Computed values

orthorhombic Sb2O3 (Pmmn) / rev-vdW-DF2 / E − E(Pccn) 178.8 meV/atom